First-principles data

When a C atom (in C6H17HfN2Se; bonded to 3 H and N; one of 2 alike) of the adsorbed product of the step O-Hf(NEtMe)3* + H2Se → O-Hf(NEtMe)2(SeH)* + HNEtMe (earlier: Hf(NEtMe)4 binds at O-H and loses NEtMe as HNEtMe) on α-cristobalite SiO2(101) slab with single (Q3) silanols at a coverage of 4.9 nm⁻² (coverage 0.61 per nm²) is calculated with PBEsol ΔSCF on r2SCAN+rVV10 geometries (remark: not checked against measurements; the product may have lower forms), the core-level C 1s binding-energy shift relative to C bonded to 3 H and N in gaseous Hf(NEtMe)4, a mean over 4 such atoms is -0.18 eV.
We ran PBEsol ΔSCF on r2SCAN+rVV10 geometries on a C atom (in a molecule with no bond to the surface; bonded to 2 H and 2 C; one of 2 alike) of intact adsorbed Ru(EtCp)2 on a-HfO2 with OH coverage of 6.7 nm⁻² (coverage 0.84 per nm²) (remark: not checked against measurements; one small patch, and a learned potential made the glass) and found that its core-level C 1s binding-energy shift (relative to C bonded to 2 H and 2 C in gaseous Ru(EtCp)2) is -0.81 eV.